Computed values

Ruddlesden–Popper Li2SrNb2O7 in I4/mmm, ε_[001] = +0.5%, uniaxial
functional: LDA
effective mass of electrons: 0.39 mₑ

In5P4As in I-4m2
functional: LAK
effective mass of electrons: 0.08 mₑ